| Crystal | Symmetry | Method | Mean interband ε2 from 800 to 2500 nm |
|---|---|---|---|
| Fe2RuZnN | P4/mmm | r2SCAN | 31 |
| Sn$_2$NiMgLa | No. 129 | r2SCAN | 23 |
| CuSr$_2$Ge$_2$Si | No. 69 | r2SCAN | 13 |
| Ga$_3$IrSc$_3$Ge$_2$ | No. 189 | r2SCAN | 13 |
| AlAu$_6$Cu$_2$ | No. 136 | r2SCAN | 35 |
| Pd$_4$La$_2$Ge$_3$P | No. 115 | r2SCAN | 30 |
| Al$_6$Rh$_5$Ru | No. 71 | r2SCAN | 20 |
| Pd5Te | C2/m | r2SCAN | 48 |
| Al$_3$AuHf$_2$ | No. 69 | r2SCAN | 38 |
| Rh$_3$LaBAs | No. 63 | r2SCAN | 25 |
| GaIr$_2$LaSi | No. 129 | r2SCAN | 23 |
| Sn$_3$AsSe$_2$ | No. 15 | r2SCAN+rVV10 | 18 |
| InIr$_5$Y$_2$Si$_2$ | No. 127 | r2SCAN | 29 |
| IrRh$_2$YC | No. 123 | r2SCAN | 26 |
| AlAu$_8$Ge$_2$ | No. 71 | r2SCAN | 62 |
| AuNi$_3$La$_2$Si$_4$ | No. 115 | r2SCAN | 26 |
| Pt$_3$RhLa$_2$As$_4$ | No. 115 | r2SCAN | 31 |
| RhRu$_2$ZrB | No. 123 | r2SCAN | 19 |
| Ga$_2$Rh$_3$Nb | No. 123 | r2SCAN | 24 |
| GaZrMg$_2$ | No. 123 | r2SCAN | 23 |
| IrTh$_2$I$_2$ | No. 12 | r2SCAN+rVV10 | 10 |
| Sc3Sn | P63/mmc | r2SCAN | 25 |
| Sc$_4$SbS$_2$ | No. 63 | r2SCAN | 33 |
| MnZrGe | No. 129 | r2SCAN | 24 |
| Ga$_3$Ir$_4$ZrLa$_2$ | No. 115 | r2SCAN | 32 |
| Co$_4$FeMn$_5$ | No. 123 | r2SCAN | 43 |
| InNb$_4$C$_2$Sb | No. 187 | r2SCAN | 41 |
| Rh$_2$FeTi | No. 123 | r2SCAN | 36 |
| Ag$_2$Pd$_5$Ta | No. 139 | r2SCAN | 28 |
| W$_3$Nb$_2$B$_2$ | No. 12 | r2SCAN | 45 |
| Ni$_3$Sr$_2$P$_3$ | No. 71 | r2SCAN | 22 |
| Sn$_2$InPt$_2$RhY$_3$ | No. 38 | r2SCAN | 16 |